First-principles data

- Cu4PbBa3Te8 (I4mm, #107): r²SCAN (remark: doubtful: the cell and its end members may not have kept one structure) ΔH_mix relative to BaCuTe2 (P4/nmm) and PbCuTe2 (P4/nmm) -4.083 meV/atom